Simulation summary

When Mg3Zn4S5Se2 (R3m, #160) is calculated with PBEsol+D3, the ΔE_f is -1.08 eV atom⁻¹.

We ran DFT-HSE06 on Na2AgCuSe2 (P-6m2, #187) and found that its computed E_g (direct) is 0.636 eV, its m_h* (harmonic average over directions) is 0.181 m_0, its G_H is 15.60 GPa, its Young's modulus (Voigt–Reuss–Hill average) is 40.90 GPa, its elastic constant C11 is 97.12 GPa and its elastic constant C12 is 60.46 GPa.